Calculations on the (110) surface of NbPdSi (space group Pnma) (4.9 Å film) with HISS yield a DOS within ~0.2 eV of EF of 0.371 states/eV per atom. With DFT-PBEsol, we obtain for a Bi dopant on a W site (Bi_W) in tetragonal WGe₂ (space group I4/mmm) (1 in 9) a DOS within ~0.4 eV of EF of 0.304 states/eV per atom. Calculations on tetragonal K₃InBr₄(100) (space group I4/mmm) (13.1 Å film) with DFT-PBEsol yield a surface energy of 0.10 J/m². With PET-OMat-S (machine-learned potential), we obtain for a Sn dopant on a Sb site (Sn_Sb) in tetragonal Sr₂PtNSb (space group P4/mmm) (1 in 6) a substitution energy E_sub of 0.68 eV.